First-principles data

compound & case & method & remark & r(Xe_ads–Ta_surf) [Å] & height z (z = 0 at the top heavy atom of the adsorbate-free surface) [Å] \\
\hline
bare cubic TaN(100), distorted & Xe atom (bonded to Ta of the surface) of reacted XeF2 (split into Xe (on Ta) and 2 × F (on Ta)), coverage 0.65 per nm² & r²SCAN+rVV10 & the thin slab distorts; the surface is metastable, as it has a lower form; other products may be lower & 3.16 & 2.5 \\